{"formula": "O-deficient orthorhombic Pca2_1 ZrO₂ with uncompensated vacancies on 3.12% of the O sites", "case": "Zr₃₂O₆₂ supercell of a (111) film at +2% biaxial strain, uniform switching path through the tetragonal structure", "xc": "r²SCAN+rVV10", "average volume per cation in the transition-state structure [Å³]": 34.43, "calculated band gap (at the transition state) [eV]": 1.32}
{"formula": "the reaction NH2N* → NH2* + N* on Ir(100)", "xc": "RPBE//rev-vdW-DF2", "intrinsic activation energy of the surface step, from the adsorbed reactant [eV]": 0.66}
{"formula": "bulk GaF3", "sg": "R-3c", "case": "etch reaction GaF3(s) + 2 NH3(g) → GaF(NH2)2(g) + 2 HF(g)", "xc": "r²SCAN+rVV10", "overall ΔE per removed atom [eV]": 3.68}
{"formula": "Σ5 (210)[001] symmetric tilt boundary in fcc Cu containing interstitial C", "case": "1 C atom per 0.14 nm² of GB, loaded normal to the GB at 0 K, lateral dimensions fixed, 30-site bicrystal, minimum width 3.6 Å, GB spacing 12 Å, strain relative to the clean bicrystal length, tension positive", "xc": "DFT (PBEsol)", "σnn(ε = 18%) [GPa]": 20.9, "σnn(ε = 21%) [GPa]": 22.0, "σnn(ε = 24%) [GPa]": 22.8, "σnn(ε = 25.5%) [GPa]": 23.0}